Computed values

With r2SCAN+rVV10, we obtain for an O atom (bonded to C and Al, and to Al of the surface) of intact adsorbed AlMe2(OiPr) on a-Al2O3 with F coverage of 7.2 nm⁻² (areal coverage of 0.90 per square nanometer) (remark: one small patch, and a learned potential made the glass; the surface is metastable, as it has a lower form; a bond of the surface opens) a bond length O-C of 1.48 Å, a bond length O-Al of 1.88 Å, a bond length O-Al (to the surface) of 1.82 Å and a height above the adsorbate-free surface's top heavy atom of 0.3 Å.
With r2SCAN+rVV10, we obtain for an O atom (in a molecule with no bond to the surface; bonded to C; accepting 2 H bonds from O) of intact adsorbed 2,2,6,6-tetramethyl-3,5-heptanedione (enol) on α-cristobalite SiO2(101) with 2.4 OSiMe3 and 2.4 OH per nm² (coverage 0.61 per nm²) (remark: one of several forms of this termination) a bond length O-C of 1.26 Å, a shortest hydrogen-bond length from H to its acceptor (accepted from O) of 1.53 Å and a height above the adsorbate-free surface's top heavy atom of -1.0 Å.